* Zr6V5BiC2 in Cm, close pair: DFT-PBEsol (remark: doubtful: the cells may differ in a second way, such as a distortion that only some of them made, so their differences needn't come from the stated change) near-Fermi-level density of states (DOS, window half-width ≈ 0.4 eV) 1.040 states/eV per atom
* Y2Zn2In in P4/mbm, tetragonal, lanthanum substitutional on yttrium, 1/12 substitution: r²SCAN+D3(BJ) near-Fermi-level density of states (DOS, window half-width ≈ 0.4 eV) 0.681 states/eV per atom